compound  system  theory  Si–Si distance for the bond formed in the reaction, in the product [Å]  length of the newly formed H-Si bond in the product [Å]
clean silicon (001) 2×1 surface under an equibiaxial in-plane strain of −1.5%  reaction SiH3CH3(g) → SiH2CH3* + H* (dissociative adsorption) at the two atoms of one dimer (bare Si and bare Si), surface supercell of 2.29 nm²  r2SCAN+rVV10  2.34  1.49